Computed values

crystal; space group; case; experimental value; functional; remark; result
Ta5Nb6Pd; Immm; (001) surface, 13.7 Å film; -; HSE06; -; calculated band gap 0.00 eV
Hf3Ta4C7; C2/m; neutral Ta-on-Hf antisite (site 2 of 2), 42 atoms per supercell; -; HSE06; -; N(E) within ~0.4 eV of EF 0.210 states/eV per atom
TlCdCrCl6; P312; -; -; r2SCAN; -; magnetization M 0.33 Bohr magnetons per atom
TaCoNiSi3 (11-20); R3m; slab thickness = 7.7 Å; -; SOGGA; -; N(E) within ~0.2 eV of EF 0.418 states/eV per atom
BaMn3As3; P63/m; (10-10) surface, 15.0 Å film; -; PBEsol; doubtful: the cells may be in different spin or electronic states, so their differences needn't come from the stated change; surface energy 0.35 J/m2
Sn2Ge6SeTe7; P1; -; -; PBEsol; -; "cell parameter a 4.200 angstrom; cell parameter along the b axis 7.456 angstrom; cell parameter along the c axis 13.96 angstrom"
CsTe2O6; Fd-3m; neutral Te vacancy, supercell size: 36 atoms, reference: pure elements; -; mBEEF; doubtful: it includes the strain energy of another functional's geometry; formation energy 8.56 eV
SnGeSe2; Cm; neutral Sn vacancy (site 2 of 4), 48 atoms per supercell; -; r2SCAN; doubtful: the cells may differ in a second way, such as a distortion that only some of them made, so their differences needn't come from the stated change; "average nearest-neighbor outward relaxation at the defect site 0.138 angstrom; maximum atomic displacement in the host lattice 0.582 angstrom"
Y3Sc2In3N8; C2/m; neutral In vacancy (site 1 of 2), 32 atoms per supercell; -; vdW-DF-C09; doubtful: the moment doesn't fit the electron count, so bands are partly filled on this k-mesh; "total spin moment ms of the cell 2.014 μ_B; maximum site-projected spin moment 0.312 μ_B"
Sc2GeTe; P63/mmc; -; -; MACE-MPA-0 (machine-learned potential); -; "modulus of rigidity (Hill average) 44.68 GPa; aggregate Young's modulus Y (VRH) 109.3 GPa; c11 109.4 GPa; c12 32.52 GPa; c13 45.85 GPa; c33 132.2 GPa"
Nb5Cu; P2/m; -; -; r²SCAN+SOC; -; atomic volume 17.0 Å³/atom
HfAuCuIn; -; (110) film, about 9 Å thick; -; r2SCAN; -; vacuum work function 4.58 eV
Ag2Te3Mo3O16; C2; -; band gap = 2.85 eV; HSE06; -; "calculated maximum gap around the Fermi energy 3.293 eV; calculated ε(lowest unoccupied) − ε(highest occupied) 3.293 eV"
TaMn2B4; Immm; Ga substituting for B (3-fold site), 1 in 20; -; MACE-MPA-0 (machine-learned potential); -; substitutional energy 4.27 eV
Ta4Cr (100); I4/m; slab thickness = 7.2 Å; -; r²SCAN+rVV10; -; surface energy 3.42 J/m2
CaMg2Rh; Pnma; -; -; r2SCAN; -; atomic volume 21.8 Å³/atom
MgAlGaHfO6; R3; -; -; PBEsol; -; atomic volume 10.1 Å³/atom
Ge2HfTiO6 (11-20); R3m; slab thickness = 8.4 Å; -; PBEsol; -; calculated band gap 1.54 eV
Sr2NiCu3Si2; P3m1; -; -; r2SCAN; -; N(E) within ~0.4 eV of EF 0.386 states/eV per atom
CdZn4Se4Te (010); Imm2; slab thickness = 6.2 Å; -; r2SCAN; -; ionization energy 5.18 eV
InCu3O2; Ibam; -; -; r²SCAN+rVV10; -; formation enthalpy -0.50 eV per atom
Pt2AgGa2 (100); P4/mbm; slab thickness = 3.7 Å; -; HSE06; doubtful; vacuum work function 4.79 eV
SiBiTe3; P-31m; -; -; HSE06+D3(BJ); -; formation enthalpy -0.20 eV per atom
U2SbN2 (101); I4/mmm; slab thickness = 3.6 Å; -; HSE06; -; magnetization M 0.65 Bohr magnetons per atom